Simulation summary

Crystal, Space group, Case, observed, Method, Remark, Result
cubic NaAc₂FeSe₆, "Fm3̄m, cubic", -, -, PBEsol+SOC, -, magnetic moment 0.24 μB/atom
orthorhombic ZnSiP₂, "Pna2₁, orthorhombic", +1.5% uniaxial strain along [100], "unstrained ZnSiP2 (I-42d): smallest direct gap = 2.96 eV (300 K, electroreflectance)", HSE06, -, "calculated smallest direct gap 2.466 eV; median energy of the optical transitions 5.497 eV; energy relative to the unstrained cell 2.084 meV/atom; uniaxial stress, positive in tension 2.283 GPa"
TeAsI, P21/m, "+2.4% biaxial strain in the (100) plane, other dimensions held", -, PBEsol+D3(BJ), -, calculated smallest direct gap 0.924 eV
chalcopyrite MgGeP₂, -, -, -, r2SCAN, -, volume 22.0 Å³/atom
MgCd2Y3Au2Ag, Ama2, -, -, PET-MAD-S 1.6 (machine-learned potential), -, bulk modulus 70 GPa
rhombohedral Au₆Al, "R3̄, rhombohedral", at 10 GPa, -, r2SCAN, -, reflectance at 589 nm 77.88 %; extinction coefficient at 589 nm 3.559; refractive index at 193 nm 1.698; extinction coefficient at 193 nm 1.452
triclinic Fe₂As₂N₃Br₃, "P1, triclinic", -, -, evGW0@r2SCAN, -, calculated band gap 1.20 eV
TlTiSe2, C2/c, -, -, vdW-DF-C09, doubtful: it includes the strain energy of another functional's geometry, formation energy -0.76 eV/atom
monoclinic SnGa₄S₇, "Pc, monoclinic", -2% biaxial strain in the (001) plane, -, r2SCAN, -, longest distance from Ga to its first shell of neighbours 2.336 Å; strain normal to the (001) plane 0.827 %
tetragonal Sr₂Cu₂BiSb, "P4̄m2, tetragonal", on the lattice of Ca2Cu2BiSb, -, SevenNet-0 (machine-learned potential), -, shear modulus (Hill average) 17.65 GPa; Young's modulus (Hill average) 48.75 GPa; elastic constant C11 92.33 GPa; elastic constant C12 71.45 GPa; elastic constant C13 41.16 GPa; elastic constant C33 120.9 GPa
delafossite ScCuO2, R-3m, +4.5% biaxial strain in the (0001) plane, -, r2SCAN, doubtful, hole mass (harmonic mean over directions) 2.034 m_e
LaSc3O6, Imm2, -0.5% biaxial strain in the (010) plane, -, mBJ, doubtful, electron effective mass 6.75 m_e
tetragonal CaRuO₄, "I4₁/amd, tetragonal", -, -, r2SCAN, -, volume 14.8 Å³/atom
WTiCrC3, P3m1, -, -, HSE06, -, calculated band gap 0.00 eV
tetragonal Na₂CuPS₄, "I4̄2m, tetragonal", -, -, PBEsol, -, onset of strong absorption (10 per μm) 1.923 eV; reflectance at 589 nm 27.55 %; refractive index at 589 nm 2.922; extinction coefficient at 589 nm 0.866; refractive index at 193 nm 2.152; extinction coefficient at 193 nm 1.067
monoclinic Pb₄Ge₇C₅, "Pm, monoclinic", -, -, HSE06, doubtful: it includes the strain energy of another functional's geometry, formation energy 0.68 eV/atom
SmAsO4, I41/a, +0.8% biaxial strain in the (001) plane, -, PBEsol, -, strain normal to the (001) plane -0.720 %
orthorhombic Rb₂Ag₂ZrSe₄, "C222, orthorhombic", at 2 GPa, -, HSEsol, -, calculated smallest direct gap 2.816 eV; median energy of the optical transitions 6.055 eV
cubic MnCo₇, "Fm3̄m, cubic", -1% biaxial strain in the (001) plane, -, PBEsol, -, density of states within about 0.2 eV of the Fermi level 1.456 states/eV per atom; spin polarisation near the Fermi level -17.09 %; largest spin moment on one atom 1.814 μB; magnetocrystalline anisotropy (positive for an easy axis) 0.005 meV/atom; magnetocrystalline anisotropy per volume (positive for an easy axis) 0.073 MJ/m³; orbital moment of the most magnetic element 0.016 μB
VPd3, P63/mmc, -, -, HISS, -, magnetic moment 0.69 μB/atom
triclinic C₄H₂₀Cl₆Ir₂O₆, "P1̄, triclinic", at 2 GPa, -, HSE06+D3, -, longest distance from Ir to its first shell of neighbours 2.614 Å; change in volume -8.667 %
monoclinic HfSiGe₂O₈, "C2/m, monoclinic", C2/m order with 33% unlike pairs, -, MACE-MPA-0 (machine-learned potential), -, volume 10.0 Å³/atom
monoclinic CsCrSb₂S₇, "C2, monoclinic", spins up-up-down, -, PBEsol+U, -, largest spin moment on one atom 2.878 μB; energy relative to the parallel start 0.450 meV per Cr atom
orthorhombic WAs, "Pnma, orthorhombic", +3% biaxial strain in the (001) plane, -, CHGNet 0.3.0 (machine-learned potential), -, volume 17.1 Å³/atom